First-principles data

According to r²SCAN, at 0 K, by one route, α-Cs2MoO4 (space group Pnma) has a spontaneous polarization Ps of 0 μC/cm².